First-principles data

IrSnS4 in P2/m, No. 10, 2D slab, 1 layer; HSE06+D3(BJ); workfunction: 6.83 eV
V2NbTa2C5 in I4/mmm, (110) surface, 4.3 Å film; r2SCAN+SOC; workfunction: 3.46 eV
RhCoZnAl in F-43m, No. 216, (110) surface plane, 4.1 Å film; HSE06 hybrid DFT; workfunction: 4.41 eV
TaNb2Al in P4/mmm, No. 123, (110) surface plane, 9.5 Å film; optPBE-vdW; workfunction: 4.86 eV
LaH2Cl, neutral lanthanum vacancy defect (Vac(La)) in a sheet, 72-atom cell; DFT (PBEsol) (remark: doubtful: the cell's symmetry or starting geometry may have kept it from a lower structure); workfunction: 5.16 eV
RhSn2, (101) film, about 11 Å thick, with Ge for the outermost Sn; HSE06 hybrid DFT; workfunction: 4.52 eV
Nb4Ru5Zn in P4/mmm, No. 123, (110) surface plane, 4.4 Å film; r2SCAN+D3(BJ)-ATM; workfunction: 4.50 eV
Nb3MoRu2 in Cmmm, No. 65, (100) surface plane, 8.9 Å film; HSE06 hybrid DFT; workfunction: 4.56 eV